monoclinic hafnia (P21/c), Y-La pair (Y_Hf–La_Hf), charge -1, spin 1/2, about C1 symmetry, nucleus: Hf with 7 O at 2.04 to 2.22 Å, 3.0 Å from the atom with the most spin by r2SCAN on HSE06 geometries (remark: this charge is never the stable one; the isotropic part lacks core polarization) -> A_iso(¹⁷⁷Hf) -6.71 MHz, dipolar ¹⁷⁷Hf hyperfine coupling constant T (A∥ = a_iso + 2T) -0.38 MHz
HfZrO4 (Pc), La on Zr's site next to La on Zr's site, polar orthorhombic phase, Hf and Zr in alternate (001) planes, charge -1, spin 1/2, about C1 symmetry, nucleus: Hf with 7 O at 1.98 to 2.30 Å, 3.97 Å from the atom with the most spin by PBEsol on HSE06 geometries (remark: this charge is never the stable one; the isotropic part lacks core polarization) -> A_iso(¹⁷⁷Hf) 8.85 MHz, dipolar ¹⁷⁷Hf hyperfine coupling constant T (A∥ = a_iso + 2T) 5.19 MHz